Calculated properties

r2SCAN gives Ca3Mg2Al4 [C2/m, no. 12] a mean atomic volume of 24 Å^3/atom.
r2SCAN predicts that LiAgRuCl6 [P-31c, no. 163] has a mean atomic volume of 22 Å^3/atom.
r2SCAN+rVV10 predicts that Ca5PuTe6 [C2/m, no. 12] has a mean atomic volume of 32 Å^3/atom.
r2SCAN gives CaSnGe [P3m1, no. 156] a mean atomic volume of 27 Å^3/atom.
r2SCAN gives Na6TlF12 [R-3, no. 148] a mean atomic volume of 14 Å^3/atom.
r2SCAN gives Ag2WTe4O12 [C2/c] a mean atomic volume of 15 Å^3/atom.
r2SCAN gives Ca2Pt6Ge3 [P-62m, no. 189] a mean atomic volume of 18 Å^3/atom.
r2SCAN predicts that Ca3Pt7Si4 [C2/m, no. 12] has a mean atomic volume of 17 Å^3/atom.